{"formula": "C1 Ge1 Si2", "sg": "Pmn21", "case": "-0.75% biaxial strain in the (001) plane", "xc": "PET-MAD-S 1.6 (machine-learned potential)", "energy relative to the unstrained cell [meV/atom]": 1.115, "mean in-plane stress, positive in tension [GPa]": -1.633}
{"formula": "hexagonal ReB2", "sg": "P63/mmc", "case": "-1% uniaxial strain along [1-100]", "xc": "DFT (PBEsol)", "mean transverse strain [%]": 0.166}
{"formula": "Ti2WMoC4", "sg": "C2/m", "xc": "r2SCAN meta-GGA", "volume [Å³ per atom]": 10.2}
{"formula": "Rh1 Ru3", "sg": "P-6m2", "xc": "r2SCAN meta-GGA", "energy of formation [eV per atom]": 0.00}
{"formula": "WMoS4", "sg": "P-6m2", "case": "+2% biaxial strain in the (0001) plane", "xc": "PET-OMat-S+D3(BJ) (machine-learned potential)", "volume [Å³ per atom]": 18.1}
{"formula": "K2 Nb1 O6 Ta1", "sg": "R3m", "case": "+2.25% biaxial strain in the (0001) plane", "xc": "DFT (PBE)", "volume [Å³ per atom]": 13.7}
{"formula": "MnRhCd2", "sg": "Fm-3m", "case": "at 3 GPa", "xc": "DFT (PBE)", "net moment [μB per atom]": 0.91}
{"formula": "Ga1 Li2 Pt1", "sg": "F-43m", "xc": "DFT (PBE)", "lowest optical phonon at the zone centre (negative if imaginary) [cm⁻¹]": 142.8}